Computed values

Mg2Hg3Se4Te (space group Imm2) by HSE06 → crystallographic density D_x 6.165 g/cm^3, mean nearest-neighbour (NN) spacing 2.652 Å, a-axis lattice constant 4.384 Å, b lattice parameter 4.391 Å, c 30.61 Å, mean bond length between the Hg site and its 4 nearest neighbours 2.702 Å
PbHOBr (space group P6_3mc, #186) by r2SCAN → crystallographic density D_x 6.242 g/cm^3, mean nearest-neighbour (NN) spacing 1.834 Å, a-axis lattice constant 4.206 Å, c 10.56 Å, mean bond length between the Pb site and its 3 nearest neighbours 2.514 Å [experiment: PbHOBr (rhombic (laurionite-type, bromolaurionite), Pnma): density 6.721 g/cm³ (single crystal, 292 K, printed as specific gravity)]